Compound; Symmetry; System; Method; Remark; Result
CuPt-ordered InGaSb2; R3m; S substituting for Sb (next to 3 Ga and 1 In), 1 in 14; GGA-PBE; doubtful; electronic DOS in a window of about ±0.4 eV centered on the Fermi energy 0.121 states/eV per atom
ordered Sn₀.₅Ge₀.₅Sb₂Se₄; -; ultrathin sheet; GGA-PBE; doubtful; WF 4.91 eV
C40 VSi2; P6422; (0001) surface, 6.4 Å film; GGA-PBE; -; surface formation energy 2.08 J/m^2
GeO₆Si₂; C2, #5; -; HSE06@PBE; -; "calculated widest band gap in the vicinity of the Fermi level 6.491 eV; calculated HOMO-LUMO gap 6.491 eV"